gas-phase dissociation Sn(O2CH)2⁻ (rearranged) → Sn(O2CH)⁻ (rearranged) + O2CH by ωB97M-V//ωB97X-D3(BJ) (remark: not checked against measurements) => 0 K dissociation energy 4.34 eV
4H-SiC, point defect Ca_Si, 4H polytype, quasi-cubic (k) Si site, charge -2, no free-carrier scattering, averaged over directions by r2SCAN + T-matrix and Boltzmann transport (remark: this method missed its lab check on dopants that give free carriers; the defect's scattering is probably a little low) => lattice thermal conductivity κL (300 K, 1e17 defects/cm³) 426 W m-1 K-1, lattice thermal conductivity at 300 K for a defect concentration of 1 × 10¹⁸ cm⁻³ 407 W m-1 K-1, κL at 300 K with 1 × 10¹⁹ defects/cm³ 327 W m-1 K-1, lattice thermal conductivity κL (300 K, 1e20 defects/cm³) 185 W m-1 K-1
4-atom rhodium nucleus on clean θ-TaN(0001) (Ta-terminated), lowest heaped or upright form by PBEsol => minimum Rh–Rh distance within the cluster 2.53 Å, shortest distance to a surface Ta atom 2.52 Å, sum of the Bader charges of the cluster atoms -2.06 e, Hirshfeld-partitioned net spin moment on the supported cluster 0.0 μB, metal–support adhesion energy of the whole cluster, with the free cluster held in its adsorbed shape (positive if bound) 14.74 eV
a-HfO2 on a-InGaZn4O7, Hf atom (bonded to 5 O at 1.94 to 2.19 Å; 0.6 Å into the amorphous HfO2 from the interface) in a stack by HSE06 (remark: one small model of the interface) => ground-state intrinsic atomic orbital charge q_IAO of Hf 1.47 e
InGaZnO4 in the amorphous phase, O atom (bonded to 2 Ga and 1 Zn at 1.83 to 1.88 Å), defect-free, quenched sample 2 by HSE06 on r2SCAN geometries (remark: such values missed their lab check; a learned potential made the glass) => NQCC C_Q for ¹⁷O 5.33 MHz
α-Al2O3 [R-3c], K on Al's site, charge -2, K relaxed off the site, no free-carrier scattering, averaged over directions by HSE06 (partly with r2SCAN force constants) + T-matrix and Boltzmann transport (remark: the same calculation in r2SCAN missed its lab check on dopants that give free carriers; the defect's scattering is probably a little low) => defect concentration at which κ_latt(300 K) is 10% below its defect-free value 2.8e+19 cm⁻³, defect concentration at which κ_latt(300 K) is 50% below its defect-free value 4.9e+20 cm⁻³
diamond cubic Si, O_i–Pt_Si, charge +1, spin 1/2, about Cs symmetry, nucleus: Si with 4 Si at 2.35 to 2.36 Å, 5.84 Å from the atom with the most spin, mean of 2 alike by HSE06 (remark: probably depends on the cell's size; the isotropic part lacks core polarization) => Fermi-contact hyperfine coupling a for silicon-29 -9.19 MHz, b(²⁹Si) (A∥ = a + 2b) -3.35 MHz
OH/H2O-terminated GaN(0001) (3:1, one ligand on every top Ga) after HCl adsorption at 1.0 nm⁻², removal of one surface atom as NH3(g), 1.05 nm² cell by r2SCAN+rVV10 (remark: not checked against measurements; an upper bound; the polar slab has an unscreened field; the starting surface has a lower form) => minimum removal energy over the sites sampled, any ligands coming from the surface 1.35 eV
gas-phase reaction MoOF4 + HOSiH2OSiH2OH → MoO(OSiH2OSiH2OH)F3 + HF, second reactant: a molecular model of a pair of neighbouring silanols; surface modeled: silica by PBE0-D3(BJ)//ωB97X-D3(BJ) (remark: not checked against measurements; the new group bends back onto the metal, which a surface may not allow) => enthalpy of reaction at 298 K -40.5 kJ/mol
PH3 on the Al-terminated (001) surface of θ-phase CuAl2 by r2SCAN+rVV10//rev-vdW-DF2 (remark: the same calculation in rev-vdW-DF2 missed its lab check on binding energies) => Gibbs adsorption energy within the harmonic approximation at 200 °C and 10 Pa 0.51 eV, Gibbs adsorption energy within the harmonic approximation at 300 °C and 10 Pa 0.72 eV, Gibbs adsorption energy within the harmonic approximation at 400 °C and 10 Pa 0.93 eV
C2H6* → 2 CH3* on the Si-terminated HfSi(210) surface (b < c < a) by rev-vdW-DF2 (remark: this method missed its lab check) => transition-state energy relative to the adsorbed reactant 2.53 eV, TS energy vs. gas-phase reactant 2.11 eV
bare MgO(100), Si atom (in H9NSi3; bonded to 2 H and N, and to O of the surface) of reacted trisilylamine (rearranged), coverage 0.71 per nm² by r2SCAN ΔSCF on r2SCAN+rVV10 geometries (remark: not checked against measurements; other products may be lower) => Si 2p3/2 core-level shift with respect to gaseous SiH3(NSi2H6) (its Si bound to 3 H and N) -1.47 eV, initial-state part of the Si 2p3/2 shift (relative to Si bonded to 3 H and N in gaseous SiH3(NSi2H6)) -0.35 eV, final-state (screening) part of the Si 2p3/2 shift (relative to Si bonded to 3 H and N in gaseous SiH3(NSi2H6)) -1.12 eV